DFT results

copper (space group Fm-3m), Mn on Cu's site at the intrinsic stacking fault on (111) / RPBE on r2SCAN geometries (remark: not checked against measurements) / E_seg at the site nearest the fault plane, negative for binding -0.003 eV